Relaxed structures from a DFT study of an O vacancy near the interface of orthorhombic Hf0.5Zr0.5O2(100) on amorphous Al2O3

They can include metastable forms and reference structures, such as a clean host or a free molecule. Learned potentials proposed many of the starting structures, and made any amorphous part.

A periodic cell (Al54Hf25O180Zr25, charge +2), relaxed in HSE06:
284
Lattice="11.3069 0 0 0.0483 11.343 0 0 0 24.4208" pbc="T T T"
O 6.217 1.589 0.117
O 7.113 3.972 0.089
O 3.625 8.17 0.129
O 7.531 8.677 0.102
O 4.494 10.748 0.088
O 1.403 3.4 0.183
O 4.7 4.492 0.244
O 8.637 6.113 0.18
O 10.079 10.072 0.375
O 8.945 2.187 0.455
O 11.147 6.468 0.499
O 1.83 11 0.495
Zr 6.411 11.11 0.966
Zr 1.92 1.645 1.148
Zr 4.157 6.381 1.072
Zr 8.869 4.262 1.163
Zr 11.105 8.32 1.234
Hf 1.08 5.072 1.429
Hf 9.865 0.625 1.547
Hf 5.544 3.043 1.477
Hf 7.56 7.226 1.514
Hf 3.251 9.736 1.475
O 3.786 1.828 1.814
O 8.161 10.961 1.956
O 10.651 4.053 2.076
O 1.54 8.621 2.071
O 5.929 6.209 2.251
O 9.452 7.936 2.416
O 0.413 1.154 2.484
O 2.797 5.656 2.53
O 5.085 10.231 2.473
O 7.31 3.425 2.584
O 6.058 1.227 2.722
O 3.857 8.015 2.745
O 1.626 3.414 2.795
O 8.365 5.682 2.805
O 10.558 10.304 2.854
O 0.379 6.43 3.085
O 7.104 8.567 3.104
O 2.646 10.971 3.107
O 9.393 1.786 3.199
O 4.885 3.969 3.221
Zr 4.347 0.648 3.731
Zr 8.803 9.67 3.708
Zr 11.145 2.903 3.78
Zr 2.113 7.439 3.79
Zr 6.593 5.139 3.87
Hf 7.561 1.859 4.087
Hf 3.075 4.097 4.119
Hf 9.887 6.38 4.08
Hf 5.334 8.659 4.093
Hf 0.802 10.911 4.091
O 3.193 2.038 4.633
O 0.958 8.879 4.644
O 7.734 11.132 4.632
O 10.017 4.352 4.673
O 5.473 6.632 4.726
O 0.155 1.296 5.123
O 2.422 5.841 5.129
O 9.222 8.114 5.082
O 4.7 10.404 5.121
O 6.942 3.554 5.209
O 5.82 1.314 5.391
O 1.318 3.56 5.411
O 8.11 5.843 5.403
O 3.567 8.134 5.381
O 10.377 10.385 5.424
O 8.855 2.055 5.829
O 11.143 6.592 5.801
O 6.632 8.877 5.814
O 2.101 11.109 5.825
O 4.354 4.314 5.85
Zr 1.959 1.8 6.397
Zr 8.75 4.097 6.42
Zr 4.236 6.376 6.409
Zr 11.011 8.643 6.383
Zr 6.519 10.914 6.388
Hf 9.988 0.63 6.711
Hf 0.965 5.159 6.718
Hf 7.753 7.432 6.725
Hf 3.263 9.713 6.728
Hf 5.501 2.894 6.757
O 3.789 1.743 7.301
O 10.575 4.017 7.313
O 6.077 6.277 7.288
O 1.54 8.607 7.287
O 8.323 10.851 7.308
O 0.459 1.131 7.73
O 2.733 5.681 7.714
O 9.524 7.97 7.745
O 7.275 3.43 7.804
O 5.051 10.231 7.803
O 1.606 3.41 8.047
O 8.429 5.698 8.034
O 3.909 7.972 7.996
O 10.665 10.217 8.004
O 6.142 1.179 8.066
O 0.38 6.315 8.449
O 9.41 1.778 8.492
O 4.91 4.02 8.504
O 7.176 8.558 8.48
O 2.7 10.829 8.498
Zr 4.383 0.612 9.042
Zr 11.114 2.873 9.037
Zr 6.625 5.166 9.044
Zr 2.117 7.419 8.987
Zr 8.886 9.716 9.038
Hf 3.085 4.052 9.344
Hf 0.83 10.83 9.284
Hf 7.612 1.877 9.423
Hf 9.892 6.383 9.357
Hf 5.375 8.642 9.379
O 3.209 2.007 9.915
O 5.433 6.608 9.86
O 0.923 8.822 9.902
O 10.059 4.351 9.99
O 7.732 11.172 9.97
O 2.456 5.784 10.238
O 0.204 1.204 10.304
O 6.975 3.585 10.426
O 9.265 8.109 10.378
O 4.771 10.391 10.538
O 8.093 5.838 10.639
O 3.532 8.146 10.628
O 10.311 10.428 10.603
O 1.33 3.512 10.717
O 5.754 1.366 10.769
O 6.681 8.913 11.113
O 8.866 2.038 11.191
O 4.346 4.299 11.216
O 11.122 6.604 11.187
O 2.125 10.94 11.181
Zr 1.906 1.592 11.501
Zr 4.13 6.361 11.581
Zr 11.048 8.742 11.622
Zr 8.699 4.14 11.695
Zr 6.599 10.937 11.684
Hf 0.849 5.082 11.91
Hf 7.813 7.418 11.94
Hf 3.434 9.639 12.089
Hf 10.047 0.59 12.158
Hf 5.398 2.88 12.157
O 5.961 6.586 12.43
O 10.512 4.077 12.632
O 3.493 1.96 12.695
O 2.424 5.96 12.725
O 8.438 10.671 12.724
O 1.518 8.534 12.758
O 0.424 1.607 12.914
O 9.571 8.119 13.002
O 7.125 3.654 13.052
O 11.109 10.326 13.077
O 6.498 1.254 13.285
O 8.609 5.827 13.336
O 3.939 7.831 13.272
O 5.302 10.313 13.371
O 9.441 1.916 13.842
O 7.282 8.21 13.799
Al 10.994 2.928 13.926
O 1.409 3.841 13.898
O 2.838 10.417 13.897
Al 2.123 7.189 13.99
Al 5.642 7.556 13.994
Al 8.618 9.397 14.055
Al 7.779 2.41 14.194
Al 2.886 2.77 14.172
O 4.409 3.671 14.21
Al 1.17 9.86 14.162
O 0.218 6.322 14.363
Al 9.867 7.032 14.489
Al 6.226 0.096 14.615
Al 7.611 5.417 14.745
O 5.889 5.931 14.89
Al 4.143 9.97 15.035
Al 4.378 5.063 15.22
O 7.604 10.316 15.205
Al 0.958 4.979 15.328
O 2.731 5.829 15.276
O 1.636 8.38 15.253
O 9.909 8.829 15.318
O 2.232 1.903 15.445
O 8.015 3.822 15.453
O 5.042 8.418 15.453
O 7.322 1.368 15.589
O 10.814 3.831 15.556
O 0.684 10.844 15.625
O 4.969 0.011 15.821
O 8.733 6.434 15.829
Al 1.579 0.774 16.514
Al 10.835 9.813 16.474
Al 8.191 11.268 16.484
Al 9.392 3.823 16.619
O 3.182 9.974 16.578
Al 2.154 8.649 16.915
O 4.338 4.91 16.987
Al 5.201 7.863 17.122
Al 7.277 2.151 17.188
O 1.163 5.266 17.176
O 9.711 10.938 17.24
O 9.059 2.235 17.37
Al 2.868 5.707 17.536
O 6.494 6.581 17.52
O 3.375 7.431 17.534
Al 4.328 11.041 17.499
Al 8.525 6.564 17.685
O 0.61 9.116 17.725
O 7.169 0.468 17.805
O 0.415 1.296 17.781
O 6.289 3.316 17.781
O 2.788 0.693 17.852
O 5.375 9.407 17.897
Al 5.81 4.923 17.968
O 8.993 4.885 17.992
O 10.25 7.084 18.263
Al 10.073 1.095 18.362
Al 0.203 5.853 18.552
O 4.992 0.139 19.118
Al 1.627 1.107 19.163
O 3.125 5.419 19.341
O 1.313 7.067 19.253
Al 11.324 8.332 19.261
Al 6.92 0.114 19.477
Al 5.027 9.351 19.611
O 1.696 2.884 19.72
O 5.818 4.938 19.727
O 8.002 6.74 19.669
O 8.892 0.223 19.847
O 10.229 2.183 19.823
O 10.891 4.79 19.802
O 5.011 7.547 19.846
O 3.22 9.198 19.826
Al 3.094 7.29 19.93
Al 9.067 5.111 20.014
O 0.511 11.141 19.952
O 9.815 8.891 20.113
O 4.451 2.814 20.342
O 8.088 3.713 20.325
Al 3.075 3.902 20.255
Al 6.307 6.479 20.345
O 6.839 1.625 20.371
Al 0.128 3.248 20.44
O 6.514 10.021 20.38
O 2.7 0.555 20.524
Al 4.384 1.06 20.487
Al 8.622 2.02 20.638
Al 6.263 3.373 20.556
Al 2.034 10.228 20.739
Al 10.256 10.566 20.657
O 0.829 8.872 20.929
Al 8.927 7.686 21.165
O 9.312 5.984 21.587
O 3.04 7.182 21.822
O 2.535 4.309 21.942
O 4.97 0.274 21.974
O 7.748 8.672 22.041
O 0.25 2.791 22.139
O 6.408 6.253 22.076
Al 6.311 10.306 22.13
O 6.253 3.502 22.34
O 8.764 2.063 22.396
O 0.48 6.354 22.421
Al 0.278 8.112 22.415
O 2.771 10.085 22.404
O 10.291 10.554 22.396
O 5.299 8.885 22.544
Al 2.13 5.9 22.676
Al 3.603 8.57 22.841
Al 1.819 2.994 22.941
O 9.877 7.981 22.886
Al 3.614 0.125 23.138
Al 6.594 7.771 23.118
Al 10.067 6.004 23.321
O 2.749 1.611 23.399
Al 10.204 2.481 23.42
Al 6.06 4.976 23.435
Al 8.837 9.572 23.418
O 7.434 10.864 23.388
Al 7.358 2.483 23.468
O 10.04 4.229 23.789
O 0.817 8.945 23.827
Al 0.241 10.681 23.825
O 11.13 1.097 24.233
O 5.929 6.676 24.34
O 2.43 5.834 24.388

A periodic cell (Al54Hf25O180Zr25, charge +1, net moment 1 μB), relaxed in HSE06:
284
Lattice="11.3069 0 0 0.0483 11.343 0 0 0 24.4208" pbc="T T T"
O 6.216 1.6 0.098
O 7.123 3.973 0.062
O 3.637 8.173 0.132
O 7.559 8.667 0.099
O 4.502 10.761 0.087
O 1.404 3.403 0.163
O 4.711 4.495 0.228
O 8.646 6.11 0.169
O 10.095 10.073 0.386
O 8.97 2.19 0.467
O 11.156 6.465 0.493
O 1.833 11.003 0.505
Zr 6.416 11.124 0.965
Zr 1.92 1.65 1.139
Zr 4.165 6.381 1.068
Zr 8.876 4.256 1.152
Zr 11.114 8.312 1.237
Hf 1.086 5.069 1.422
Hf 5.546 3.047 1.465
Hf 7.571 7.22 1.511
Hf 3.257 9.74 1.473
Hf 9.874 0.624 1.55
O 3.787 1.829 1.802
O 8.165 10.963 1.957
O 10.658 4.053 2.07
O 1.544 8.626 2.076
O 5.938 6.201 2.237
O 9.457 7.932 2.417
O 0.42 1.15 2.483
O 2.801 5.654 2.522
O 5.091 10.229 2.467
O 7.312 3.422 2.564
O 6.059 1.226 2.708
O 3.86 8.013 2.741
O 1.631 3.409 2.784
O 8.373 5.676 2.796
O 10.555 10.305 2.87
O 0.381 6.433 3.078
O 7.106 8.561 3.098
O 2.652 10.961 3.114
O 9.398 1.788 3.198
O 4.884 3.967 3.208
Zr 4.351 0.642 3.732
Zr 8.802 9.664 3.714
Zr 11.151 2.896 3.779
Zr 2.116 7.437 3.791
Zr 6.596 5.135 3.864
Hf 7.565 1.85 4.08
Hf 3.078 4.09 4.116
Hf 9.89 6.373 4.08
Hf 5.336 8.652 4.092
Hf 0.807 10.9 4.101
O 3.196 2.032 4.63
O 7.738 11.126 4.633
O 10.024 4.346 4.667
O 5.462 6.622 4.71
O 0.957 8.868 4.654
O 0.155 1.287 5.118
O 2.417 5.832 5.118
O 9.222 8.106 5.087
O 4.699 10.394 5.116
O 6.942 3.541 5.183
O 5.816 1.301 5.375
O 1.32 3.55 5.407
O 8.106 5.833 5.385
O 3.563 8.126 5.383
O 10.382 10.372 5.443
O 8.853 2.04 5.821
O 4.353 4.306 5.838
O 11.139 6.583 5.804
O 6.637 8.867 5.802
O 2.102 11.099 5.827
Zr 1.95 1.788 6.404
Zr 8.745 4.086 6.416
Zr 4.227 6.367 6.409
Zr 11.004 8.634 6.404
Zr 6.509 10.904 6.392
Hf 9.975 0.617 6.725
Hf 5.492 2.877 6.746
Hf 0.958 5.144 6.723
Hf 7.758 7.422 6.719
Hf 3.257 9.699 6.741
O 3.779 1.728 7.306
O 10.574 3.997 7.311
O 6.075 6.272 7.264
O 1.527 8.605 7.306
O 8.308 10.838 7.322
O 0.45 1.117 7.724
O 2.723 5.674 7.701
O 7.258 3.417 7.759
O 9.519 7.957 7.764
O 5.046 10.209 7.795
O 6.139 1.156 8.042
O 1.606 3.392 8.049
O 8.441 5.676 8.002
O 3.893 7.958 7.999
O 10.635 10.207 8.037
O 0.372 6.301 8.449
O 9.4 1.777 8.484
O 4.9 3.989 8.489
O 7.166 8.525 8.461
O 2.688 10.815 8.496
Zr 4.385 0.58 9.044
Zr 11.107 2.86 9.045
Zr 6.622 5.156 9.018
Zr 2.112 7.384 9
Zr 8.844 9.713 9.081
Hf 0.824 10.804 9.296
Hf 7.604 1.846 9.423
Hf 3.097 3.993 9.363
Hf 9.878 6.393 9.36
Hf 5.378 8.573 9.402
O 5.377 6.537 9.837
O 3.197 1.961 9.943
O 0.918 8.802 9.928
O 10.091 4.372 10.018
O 7.715 11.165 9.994
O 2.442 5.725 10.227
O 0.193 1.183 10.287
O 7.031 3.587 10.347
O 9.278 8.118 10.426
O 4.734 10.331 10.515
O 8.065 5.877 10.568
O 3.51 8.06 10.642
O 10.294 10.433 10.643
O 5.737 1.341 10.72
O 1.305 3.464 10.706
O 6.755 8.889 11.032
O 8.888 2.026 11.176
O 4.351 4.229 11.232
O 11.103 6.621 11.182
O 2.093 10.912 11.185
Zr 1.858 1.546 11.518
Zr 4.079 6.274 11.621
Zr 8.617 4.156 11.665
Zr 11.033 8.753 11.651
Zr 6.501 10.857 11.702
Hf 0.77 5.042 11.854
Hf 7.848 7.406 11.976
Hf 3.371 9.53 12.099
Hf 9.989 0.606 12.185
Hf 5.311 2.724 12.223
O 5.888 6.809 12.357
O 3.396 1.959 12.75
O 10.441 4.134 12.671
O 2.307 5.915 12.714
O 8.412 10.683 12.747
O 1.474 8.537 12.791
O 0.367 1.641 12.92
O 7.084 3.389 12.97
O 8.315 5.716 13.14
O 11.09 10.35 13.122
O 6.088 0.905 13.218
O 9.642 8.087 13.154
O 5.175 9.786 13.205
O 3.783 7.685 13.349
O 9.419 1.993 13.924
Al 10.963 2.983 13.948
O 1.355 3.86 13.918
Al 5.576 7.811 13.877
O 7.344 8.237 13.864
O 2.839 10.456 13.883
Al 2.094 7.159 14.017
O 4.404 3.749 14.136
Al 8.636 9.489 14.098
Al 2.867 2.87 14.178
Al 1.18 9.911 14.183
Al 7.91 2.752 14.367
O 0.285 6.388 14.521
Al 6.404 0.324 14.841
Al 7.644 5.78 14.768
O 5.888 6.08 14.829
Al 10.14 7.353 14.764
Al 4.175 9.991 14.983
Al 4.457 5.124 15.179
O 2.762 5.788 15.324
O 1.626 8.421 15.274
O 7.739 10.502 15.311
O 8.086 4.167 15.432
Al 0.98 4.966 15.393
O 10.009 9.045 15.428
O 7.019 1.801 15.497
O 2.332 2.072 15.545
O 5.06 8.475 15.455
O 10.814 3.883 15.611
O 0.77 10.961 15.641
O 8.849 6.664 15.815
O 5.061 11.328 15.803
Al 1.676 0.873 16.519
O 3.223 9.99 16.554
Al 10.991 9.976 16.588
Al 9.372 3.968 16.656
Al 2.231 8.65 16.916
O 4.469 4.888 16.951
Al 8.169 10.305 17.009
Al 5.261 7.851 17.082
Al 7.339 2 17.189
O 1.226 5.256 17.224
O 9.089 2.322 17.29
O 9.798 10.922 17.443
Al 2.966 5.67 17.485
O 6.555 6.582 17.478
O 3.435 7.413 17.51
Al 4.362 11.028 17.488
Al 8.549 6.776 17.731
O 7.273 0.324 17.777
O 0.487 1.349 17.771
O 0.729 9.155 17.775
O 2.838 0.693 17.867
O 6.457 3.237 17.888
Al 5.96 4.867 17.92
O 5.409 9.398 17.892
O 8.948 5.035 18.005
Al 10.122 1.201 18.222
O 10.346 7.116 18.301
Al 0.286 5.869 18.594
O 5.05 0.175 19.078
Al 1.669 1.095 19.18
O 3.166 5.402 19.314
O 1.373 7.078 19.305
Al 0.086 8.357 19.294
Al 6.943 0.113 19.502
Al 5.047 9.328 19.604
O 1.704 2.867 19.735
O 5.887 4.963 19.682
O 8.018 6.829 19.683
O 10.218 2.136 19.773
O 10.902 4.76 19.768
O 5.028 7.54 19.848
O 3.252 9.2 19.823
Al 3.133 7.274 19.93
O 8.805 0.199 20.015
Al 9.083 5.136 19.977
O 0.557 11.16 19.987
O 9.873 8.917 20.133
Al 3.082 3.901 20.243
O 4.47 2.838 20.317
O 8.141 3.715 20.327
Al 6.338 6.495 20.333
O 6.82 1.647 20.354
Al 0.114 3.213 20.413
O 6.497 10.016 20.383
O 2.768 0.551 20.523
Al 4.45 1.08 20.467
Al 6.296 3.396 20.496
Al 8.618 1.995 20.641
Al 2.075 10.235 20.749
Al 10.265 10.607 20.666
O 0.882 8.88 20.955
Al 8.951 7.717 21.154
O 9.344 6.007 21.556
O 3.081 7.171 21.828
O 2.533 4.307 21.931
O 5.014 0.29 21.972
O 7.775 8.703 22.043
O 0.235 2.772 22.118
O 6.442 6.266 22.065
Al 6.343 10.301 22.133
O 6.256 3.525 22.299
O 8.757 2.067 22.402
O 0.499 6.365 22.418
Al 0.293 8.125 22.423
O 2.809 10.088 22.411
O 10.329 10.553 22.411
O 5.326 8.888 22.558
Al 2.145 5.9 22.671
Al 3.631 8.568 22.843
Al 1.81 2.986 22.919
O 9.892 7.984 22.894
Al 3.648 0.14 23.12
Al 6.624 7.775 23.117
Al 10.078 6.008 23.306
O 2.749 1.608 23.384
Al 7.33 2.499 23.427
Al 10.2 2.478 23.423
Al 6.071 4.987 23.415
Al 8.859 9.578 23.425
O 7.45 10.867 23.406
O 10.05 4.231 23.775
O 0.835 8.944 23.841
Al 0.26 10.682 23.835
O 11.143 1.101 24.235
O 5.935 6.679 24.326
O 2.439 5.834 24.384

A periodic cell (Al54Hf25O180Zr25, charge +1, net moment 1 μB), relaxed in HSE06:
284
Lattice="11.3069 0 0 0.0483 11.343 0 0 0 24.4208" pbc="T T T"
O 7.128 3.978 0.042
O 6.213 1.602 0.098
O 3.633 8.173 0.117
O 7.563 8.664 0.092
O 4.505 10.759 0.074
O 1.413 3.401 0.165
O 4.713 4.493 0.226
O 8.655 6.112 0.176
O 10.096 10.07 0.385
O 8.98 2.193 0.477
O 11.169 6.468 0.481
O 1.848 11.005 0.481
Zr 6.415 11.126 0.967
Zr 1.923 1.647 1.136
Zr 4.166 6.383 1.057
Zr 8.876 4.256 1.155
Zr 11.114 8.31 1.23
Hf 1.091 5.07 1.412
Hf 5.543 3.051 1.466
Hf 7.574 7.222 1.507
Hf 3.26 9.738 1.465
Hf 9.874 0.624 1.552
O 3.789 1.831 1.796
O 8.163 10.964 1.954
O 10.661 4.065 2.07
O 1.543 8.634 2.069
O 5.938 6.205 2.232
O 9.46 7.935 2.414
O 0.423 1.151 2.476
O 2.802 5.659 2.51
O 5.092 10.232 2.46
O 7.31 3.426 2.557
O 6.059 1.228 2.711
O 3.859 8.018 2.738
O 1.633 3.413 2.784
O 8.373 5.679 2.799
O 10.553 10.311 2.877
O 0.383 6.441 3.072
O 7.107 8.563 3.097
O 2.652 10.966 3.104
O 9.401 1.793 3.199
O 4.884 3.971 3.207
Zr 4.351 0.641 3.734
Zr 8.802 9.663 3.717
Zr 11.154 2.9 3.778
Zr 2.116 7.44 3.788
Zr 6.596 5.139 3.864
Hf 7.567 1.852 4.082
Hf 3.079 4.093 4.116
Hf 9.894 6.375 4.079
Hf 5.338 8.651 4.094
Hf 0.811 10.9 4.103
O 3.201 2.034 4.63
O 7.745 11.128 4.636
O 10.028 4.35 4.667
O 5.463 6.624 4.709
O 0.963 8.87 4.656
O 0.16 1.288 5.113
O 2.421 5.835 5.114
O 9.227 8.107 5.086
O 4.703 10.395 5.115
O 6.944 3.544 5.179
O 5.82 1.302 5.381
O 1.324 3.553 5.408
O 8.108 5.837 5.388
O 3.567 8.128 5.39
O 10.391 10.372 5.452
O 8.856 2.043 5.822
O 4.355 4.309 5.841
O 11.145 6.586 5.803
O 6.64 8.869 5.804
O 2.111 11.101 5.827
Zr 1.952 1.79 6.407
Zr 8.747 4.089 6.419
Zr 4.228 6.368 6.413
Zr 11.007 8.633 6.41
Zr 6.512 10.905 6.398
Hf 9.975 0.618 6.73
Hf 0.961 5.147 6.726
Hf 7.76 7.423 6.726
Hf 3.26 9.701 6.749
Hf 5.493 2.878 6.75
O 3.782 1.727 7.312
O 10.578 4 7.311
O 6.075 6.274 7.267
O 1.527 8.615 7.319
O 8.309 10.838 7.331
O 0.451 1.118 7.715
O 2.724 5.681 7.703
O 7.258 3.421 7.756
O 9.52 7.959 7.766
O 5.048 10.212 7.802
O 6.143 1.157 8.05
O 8.442 5.678 8.005
O 3.893 7.963 8.014
O 1.611 3.394 8.053
O 10.634 10.208 8.052
O 9.402 1.779 8.487
O 4.901 3.991 8.495
O 0.375 6.306 8.452
O 7.164 8.526 8.471
O 2.69 10.818 8.508
Zr 11.11 2.861 9.047
Zr 6.625 5.156 9.021
Zr 2.114 7.386 9.013
Zr 4.391 0.581 9.054
Zr 8.845 9.708 9.094
Hf 0.828 10.792 9.303
Hf 7.61 1.841 9.432
Hf 3.1 3.992 9.372
Hf 9.883 6.388 9.369
Hf 5.378 8.574 9.42
O 5.377 6.54 9.843
O 0.921 8.8 9.946
O 3.203 1.961 9.953
O 10.084 4.365 10.014
O 7.719 11.161 10.013
O 2.447 5.727 10.235
O 0.208 1.177 10.271
O 7.038 3.584 10.341
O 9.285 8.113 10.428
O 4.74 10.332 10.538
O 8.066 5.873 10.572
O 5.739 1.343 10.725
O 1.304 3.467 10.709
O 3.511 8.073 10.67
O 10.287 10.431 10.669
O 6.765 8.889 11.049
O 8.888 2.012 11.188
O 4.349 4.227 11.248
O 11.114 6.618 11.189
O 2.1 10.901 11.216
Zr 1.848 1.538 11.513
Zr 4.081 6.28 11.632
Zr 8.614 4.147 11.668
Zr 11.037 8.752 11.672
Zr 6.5 10.854 11.711
Hf 0.787 5.045 11.868
Hf 7.853 7.394 11.985
Hf 9.978 0.59 12.226
Hf 5.296 2.709 12.235
Hf 3.375 9.531 12.152
O 5.886 6.809 12.364
O 10.436 4.143 12.667
O 2.32 5.937 12.726
O 3.375 1.95 12.761
O 8.399 10.688 12.827
O 0.361 1.651 12.917
O 1.469 8.537 12.851
O 7.072 3.371 12.976
O 8.3 5.689 13.143
O 9.635 8.065 13.135
O 11.111 10.357 13.133
O 6.065 0.897 13.218
O 5.189 9.787 13.244
O 3.793 7.692 13.369
O 9.422 1.992 13.93
Al 10.96 2.994 13.941
O 1.338 3.908 13.876
Al 5.578 7.806 13.89
O 7.348 8.194 13.883
O 2.84 10.439 13.967
Al 2.116 7.163 14.06
Al 2.823 2.883 14.161
O 4.384 3.715 14.161
Al 8.601 9.466 14.161
Al 1.167 9.892 14.239
Al 7.902 2.728 14.369
O 0.316 6.409 14.548
Al 10.14 7.332 14.739
Al 6.38 0.279 14.829
Al 7.644 5.748 14.779
O 5.883 6.063 14.83
Al 4.16 9.958 15.072
Al 4.46 5.101 15.186
O 2.776 5.779 15.341
O 1.732 8.434 15.346
Al 0.98 4.962 15.402
O 10.036 9.019 15.377
O 7.61 10.386 15.384
O 7.028 1.746 15.483
O 2.138 2.129 15.495
O 8.073 4.129 15.456
O 5.068 8.459 15.486
O 10.814 3.868 15.614
O 0.715 10.939 15.69
O 4.939 0.067 15.788
O 8.876 6.621 15.788
Al 1.452 0.979 16.504
Al 10.882 9.961 16.63
Al 9.375 3.921 16.679
O 3.359 9.956 16.761
O 4.468 4.837 16.95
Al 2.26 8.659 17.018
Al 5.393 7.785 17.079
Al 7.838 10.075 17.133
Al 7.326 1.955 17.175
O 1.245 5.234 17.225
O 9.055 2.282 17.33
Al 4.152 0.008 17.411
O 6.604 6.456 17.439
Al 2.987 5.666 17.476
O 3.52 7.403 17.547
O 9.607 10.783 17.481
Al 8.574 6.78 17.703
O 7.204 0.309 17.804
O 2.709 0.905 17.789
O 0.314 1.276 17.816
O 0.71 9.187 17.791
O 6.412 3.156 17.909
Al 5.961 4.802 17.913
O 6.039 9.237 17.859
O 8.981 5.024 18.005
Al 9.951 1.066 18.321
O 10.372 7.104 18.305
Al 0.313 5.865 18.589
O 4.951 0.041 19.009
Al 1.563 1.113 19.186
O 1.419 7.101 19.242
O 3.174 5.387 19.305
Al 0.086 8.346 19.282
Al 5.143 9.386 19.439
Al 7.017 0.128 19.527
O 1.669 2.871 19.73
O 5.86 4.952 19.672
O 8.03 6.805 19.688
O 3.305 9.207 19.732
O 10.197 2.175 19.804
O 10.915 4.792 19.787
O 5.082 7.579 19.781
O 8.863 0.234 19.939
Al 3.195 7.29 19.868
Al 9.083 5.149 19.965
O 0.535 11.149 20.002
O 9.876 8.902 20.145
Al 3.075 3.882 20.221
O 4.454 2.79 20.267
O 8.109 3.743 20.329
Al 6.343 6.49 20.308
O 2.738 0.533 20.446
Al 4.418 1.031 20.429
O 6.822 1.639 20.361
Al 0.097 3.241 20.431
O 6.509 10.073 20.395
Al 6.266 3.389 20.484
Al 8.619 2.058 20.658
Al 2.104 10.205 20.699
Al 10.275 10.579 20.675
O 0.9 8.864 20.932
Al 8.953 7.697 21.158
O 9.345 5.992 21.569
O 3.109 7.171 21.787
O 2.545 4.298 21.914
O 4.979 0.292 21.951
O 6.423 6.262 22.046
O 7.778 8.689 22.033
O 0.233 2.784 22.13
Al 6.308 10.313 22.14
O 6.222 3.514 22.288
O 8.745 2.076 22.411
O 0.516 6.365 22.401
Al 0.303 8.12 22.41
O 2.821 10.077 22.369
O 10.302 10.554 22.412
Al 2.167 5.904 22.639
O 5.332 8.887 22.564
Al 3.639 8.56 22.821
Al 1.812 2.994 22.918
O 9.902 7.979 22.892
Al 3.626 0.13 23.119
Al 6.625 7.769 23.103
Al 10.085 6.006 23.306
O 2.74 1.606 23.365
Al 7.307 2.505 23.417
Al 10.199 2.482 23.433
Al 6.062 4.987 23.402
Al 8.851 9.571 23.419
O 7.436 10.866 23.398
O 10.057 4.233 23.783
O 0.838 8.952 23.824
Al 0.253 10.682 23.829
O 11.141 1.096 24.231
O 5.939 6.674 24.316
O 2.45 5.831 24.359
